Calculated properties

* N vacancy with added O near the interface of SiO2 on Si3N4 (model 2), 0.0 Å deep in a-Si3N4, measured from interface 1: hybrid DFT (HSE06) (remark: one site in one model) net spin moment (charge state -1) 0.00 μB, length of the O atom's shortest bond, to Si (charge state -1) 1.598 Å, intrinsic atomic orbital (IAO) charge of the O atom (charge state -1) -0.91 e
* bare GaN (10-10) substrate, Si atom (in SiH3; bonded to 3 H, and to N of the surface) of reacted SiH4 (split into SiH3 (on N) and H (on Ga)), surface concentration Γ = 1.01 nm⁻²: HSE06 ΔSCF on r²SCAN+rVV10 geometries (remark: not checked against measurements; other products may be lower) core-level Si 2p3/2 binding-energy shift (relative to Si bonded to 4 H in gaseous SiH4) -0.90 eV
* zinc-blende SiGe (F-43m, No. 216), nearest-neighbor P(Ge)–V(Si) pair, ordered alloy, total magnetic moment 2 μB for q = -1 and 1 μB for q = -2: r²SCAN + one-dimensional multiphonon theory with HSE06 coupling (remark: the spin is unsure; such values missed their lab check badly, and real capture can be far faster) direct multiphonon capture cross-section at 300 K (electron capture at charge -1) 2.5e-16 cm²
* wurtzite CdS (P6₃mc) in which Ga replaces 6.25% of the Cd atoms, a dopant density of 1.2×10²¹ cm⁻³, without spin-orbit coupling, r2SCAN+rVV10 cell size and shape kept as before doping, periodically spaced neutral dopants: TASK on r²SCAN geometries (remark: not checked against measurements; the mass is rough, as the band is strongly mixed) band velocity relative to the undoped band's (corrected for the array's band folding, at the Fermi surface) 1.03
* MoO2Cl2* → MoOCl2* + O* on Mo(110) precovered with 14.3 Al/nm², A = 1.12 nm²: harmonic transition-state theory on rev-vdW-DF2 (remark: this method missed its lab check on clean surfaces' barriers; may be too fast, as any rise to the separated fragments isn't counted) log10 of the reaction probability per collision from the gas (300 °C) 0.0
* iridium thermal ALD on the Ir(100) surface by alternating Ir(CH2CHCH2)(CO)3 and H2O pulses, doses: 10 Pa for 2 s then 100 Pa for 10 s, with 5 s purges: a mean-field microkinetic model on rev-vdW-DF2 (worse than guessing on published processes) (remark: this model missed its lab check; the precursor already loosens a ligand as it lands; the model has no sink for the precursor's carbon, so any that stays limits growth; rests on which adsorbates are assumed to crowd each other; the precursor may go on decomposing, so the real window may end far lower; the film may be impure; by-products leave only because the model's crowding weakens their binding) lowest temperature of the ALD window (scanned from 50 to 400 °C) 225 °C
* diffusion of the pair of substitutional Cl and a vacancy on Al sites along the Σ5 (310)[001] symmetric tilt grain boundary in CsCl-type RhAl: RPBE (remark: not checked against measurements) segregation energy from the same defect in bulk RhAl (negative if bound) -2.21 eV
* added Ag atom in a-AlN, defect charge +1, EF at mid-gap, mean over cells (lowest-energy site in each): DD-PBE0 on r²SCAN geometries (remark: not checked against measurements; a learned potential made the glass; the glass settled further in some cells) solution energy (against a free Ag atom) -0.64 eV
* hydroxylated monoclinic HfO2(-111), with 2.3 terminal OH and 2.3 bridging OH per nm², surface Hf atom (bonded to 6 O, and to O of the adsorbate; 1.6 Å below the adsorbate-free surface's top heavy atom) beside the adsorbed product of the step O-Sn(NMe2)3* + H2O → O-Sn(NMe2)2(OH)* + HNMe2 (earlier: Sn(NMe2)4 binds at O-H and loses NMe2 as HNMe2), coverage 0.76 per nm²: r²SCAN ΔSCF on r²SCAN+rVV10 geometries (remark: its lab check passed, but had no case like this; its calibration, in a metal, may not carry over; the product may have lower forms; less sure for a transition metal in a compound) core-level Hf 4f7/2 binding energy (from the vacuum level of the adsorbate-free surface, calibrated to one measured line) 21.52 eV
* wurtzite aluminum nitride, nearest-neighbor Ca(Al)–Sc(Al) pair, charge 0, spin 1/2, about C1 symmetry, nucleus: N with 3 Al at 1.90 to 1.93 Å and 1 Ca at 2.23 Å, with the most spin: hybrid DFT (HSE06) principal ¹⁴N hyperfine value (smallest in size) -12.3 MHz, principal ¹⁴N hyperfine value (middle in size) -12.3 MHz, principal ¹⁴N hyperfine value (largest in size) 94.7 MHz, core-polarization part of the isotropic ¹⁴N hyperfine coupling -35.5 MHz
* Ti-substituted Pbca HfO2 (antipolar orthorhombic), Ti/(all cations) = 6.25%, in-plane cell vectors of the polar phase's (001) plane scaled by +1% biaxial strain, own orientation of lowest energy, one special quasi-random Hf30Ti2O64 cell: HSE06 on r²SCAN+rVV10 geometries (remark: not checked against measurements) computed band gap (counting any defect levels) 4.67 eV
* O vacancy (V_O) near the interface in La-doped HfO2 on SiO2 on Si(001), 1.0 Å into the amorphous HfO2 from interface 2, the first interface of SiO2 with HfO2, total charge +1, reaction: H in the O vacancy → the vacancy + H on a nearby anion: HSE06 + transition-state theory with a kT/h prefactor (remark: one path at one site in one model; an end point may not be fully relaxed; may include a change elsewhere in the stack; not checked against measurements) log10 of the zero-point-corrected reverse rate per second (at 125 °C) 6.4, log10 of the zero-point-corrected reverse rate per second (at 400 °C) 9.3
* substitutional Ti (for Al) at the NiAl/wurtzite-AlN (110)/(000-1) coincidence interface, AlN N-terminated, 1 solute per 0.93 nm², 8:11 surface unit cell match, twist angle 12.4°, AlN strain 3.7% and -2.7%: DFT (r2SCAN) (remark: this method missed its lab check; an idealized interface, with no sites tried inside the AlN; the conductor would break within itself first; includes a transfer of charge that parted faces wouldn't have) Rice-Wang change in the work of separation per solute atom (negative if embrittling) (solute on the AlN fracture surface) -2.73 eV, change in the work of separation per area (solute on the AlN fracture surface) -0.47 J/m²
* H2* → 2 H* on Si-terminated NiSi2(111) with 15.6 Si atoms per nm² preadsorbed, A = 1.15 nm²: rev-vdW-DF2 (remark: this method missed its lab check on clean surfaces' barriers) activation barrier from the adsorbed reactant 0.96 eV, reverse activation barrier from the separately adsorbed products 1.21 eV, energy of the transition state relative to the gas-phase reactant 0.92 eV, energy of the transition state less that on the clean surface, both relative to the gas 0.17 eV
* vanadium nitride (P-6m2, No. 187), Fe(V) center: PBEsol on r²SCAN geometries (remark: not checked against measurements) solution energy (against bulk Fe and bulk V) 2.78 eV
* rutile TiO2 (P42/mnm), vanadium (V, which isn't a vacancy) on Ti's site, net spin 0 μB at charge +1 and 1 μB at charge 0: hybrid DFT (HSE06) (remark: depends on the cell's size; from an extrapolated curve; such barriers missed their lab check, and real ones can be far lower) classical capture barrier from the configuration-coordinate curves (electron capture at charge +1) 0.03 eV
* V-substituted anatase TiO2 with 4 of the Ti atoms replaced and 1 removed in every 16 formula units, lowest-energy config. found, stress = 0, SG C2, ideal anatase axes, a ≤ b, single domain, const. strain, T = 0 K: DFT (LDA) (remark: the same calculation in r2SCAN+rVV10 missed its lab check; the cell is polar, so this may be a frozen ferroelectric's response) lowest principal static permittivity 24.0, middle principal static permittivity 86.2, highest principal static permittivity 87.9
* bare Rh(111), band of the C-C stretch of CH bonded to two C and Co (the lower in wavenumber of 2 such; one mode per cell) at the reacting site after the step CoCp(CO)2 → Co(C5H5)(CO)* + CO*, 1.0 nm² cell: DFT-PBEsol (remark: the product may have lower forms) mean length of the stretching bonds 1.429 Å
* rhombohedral yttrium oxyfluoride (R-3m, No. 166), Pt(Y) center: DD-RSH-CAM distance from the Pt atom to its nearest neighbour, O (charge -3) 2.01 Å, displacement of the Pt atom from the lattice site (charge -3) 1.17 Å
* 4H-silicon carbide, Os(Si) center, 4H polytype, charge +1, spin 1/2, on the quasi-cubic site of Si, about Cs symmetry, nucleus: Si with 4 C at 1.87 to 1.91 Å, 3.11 Å from the atom with the most spin, mean of 4 alike: r²SCAN on HSE06 geometries (remark: the isotropic part lacks core polarization) isotropic ²⁹Si hyperfine coupling a -30.9 MHz, axial ²⁹Si hyperfine coupling b (A∥ = a + 2b) -4.02 MHz
* O vacancy near the amorphous Al2O3/amorphous SiO2 interface, 6.1 Å into the amorphous SiO2 from interface 1, total charge 0, reaction: among the atoms of Si-Si + H2O, a step that breaks O-H and forms Si-H: HISS (remark: one path at one site in one model; a more direct path may be much lower; may include a change elsewhere in the stack; the top is that of the reactants' approach, before the bond breaks; the bond breaks after this top; not checked against measurements) energy of the transition state relative to the neutral site alone and H2O in the gas -0.38 eV
* HI adsorbed on Si-terminated tetragonal MoSi2(112) precovered with 6.5 I per nm², 1.24 nm² cell: optB88-vdW//rev-vdW-DF2 (remark: the same calculation in rev-vdW-DF2 missed its lab check on clean surfaces; the surface itself rearranges; the layer has a lower arrangement that the search missed) adsorption energy (negative if bound) -0.34 eV
* wurtzite zinc oxide, nearest-neighbor N(O)–Li(i) pair, charge +1, spin 1/2, about Cs symmetry, nucleus: O with 1 Li at 1.92 Å and 4 Zn at 2.02 to 2.08 Å, 3.03 Å from the atom with the most spin, mean of 2 alike: hybrid DFT (HSE06) net p spin on the atom (in its PAW sphere) 0.018 electrons
* N2H4* dissociation into NH2NH* + H* on the Ru(10-15) surface at an acac coverage of 1.8 nm⁻², 1.69 nm² cell, acac: acetylacetonate: RPBE//rev-vdW-DF2 (remark: any barrier to entering the layer is left out) energy of the transition state relative to the gas-phase reactant -0.19 eV
* aqueous cleavage of the Si-O bond of SiF-O at a corner of the prism Si6O9, on the edge between its two triangles, whose other corners bear H (a cluster model of SiO2) by water (helped by H3PO4), plus 3 explicit H2O, etchant conc. 1 M, proceeding associatively: PBE0-D3(BJ)/SMD//B3LYP-D4 (remark: this method missed its lab check) Gibbs energy barrier at 25 °C (largest rise from the reactants or any minimum reached first) 63.7 kJ/mol, log10 of the Eyring rate per bond in s⁻¹ (25 °C, 1 mol/L of etchant) 1.6
* glassy Ga2O3, O atom (bonded to 3 Ga; 2.35 Å from the defect) at an O vacancy with one H 2.6 Å away (charge -1; as H on metal; the missing O was bonded to 4 Ga; the metals nearest to the vacant site are Ga at 1.5 Å, Ga at 1.8 Å, Ga at 2.3 Å, Ga at 2.3 Å and Ga at 3.3 Å): DFT (r2SCAN) (remark: such values missed their lab check; a learned potential made the glass; metals trap two of the electrons) quadrupole coupling C_Q of ¹⁷O -4.54 MHz, field-gradient asymmetry η 0.76
* Hf0.5Zr0.5O2:Ga (Pca2₁, 12.5% cation-site substitution, 3.12% of O sites vacant for charge balance), in-plane cell vectors of the polar phase's (001) plane scaled by +2% biaxial strain, own orientation of lowest energy, one special quasi-random Hf14Zr14Ga4O62 cell: DFT (LDA) (remark: not checked against measurements) shortest edge of the pseudocubic cell 4.918 Å, middle edge of the pseudocubic cell 5.074 Å, longest edge of the pseudocubic cell 5.296 Å
* vanadium disilicide (P6_222, No. 180), N(i) center, energetically preferred site, N with 2 Si and 3 V neighbors, NH3 as the N source, H2 released: DFT (r2SCAN) (remark: not checked against measurements) solution energy (without zero-point energy) 2.74 eV, solution energy (with zero-point energy) 2.34 eV
* MoCl5 on α-cristobalite SiO2(101) with 4.9 F/nm², non-dissociative adsorption, θ = 0.61 nm⁻²: HSE06-D3//r²SCAN+rVV10 (remark: not checked against measurements) adsorption energy (negative if bound) -0.59 eV
* the aqueous cleavage of the In-O bond of InF2(H2O)-OIn(OH)2(H2O) (a cluster model of In2O3) by OH⁻, 3 further explicit waters, etchant at 1 mol/L, hydrolysis: ωB97M-V/C-PCM//B3LYP-D4 (remark: this method missed its lab check; the metal has fewer neighbors than in many solids, so may react far more easily than its film; the metal may hold too few waters; ωB97M-V's barriers on metals are below measured ones; forms with a further bridge, which can be much lower, were left out) Gibbs energy barrier at 25 °C (largest rise from the reactants or any minimum reached first) 40.4 kJ/mol, log10 of the Eyring rate per bond in s⁻¹ (25 °C, 1 mol/L of etchant) 5.7
* Al3InAs4 (P-43m, No. 215), C(As) center, alloy with ordered site occupancies: DFT (r2SCAN) Bader charge of the C atom (defect charge -1) -2.55 e
* tetragonal strontium titanate (I4/mcm, No. 140), Re(Ti) center, charge +1, spin 1, about C1 symmetry, nucleus: O with 1 Re at 1.93 Å, 1 Ti at 2.04 Å and 2 Sr at 2.69 to 2.70 Å, 1.93 Å from the atom with the most spin: r²SCAN on HSE06 geometries (remark: some of the distortion may be the host's own; in a test radical the isotropic part was over 25% off the all-electron value) isotropic ¹⁷O hyperfine coupling a -3.57 MHz, axial ¹⁷O hyperfine coupling b (A∥ = a + 2b) -5.39 MHz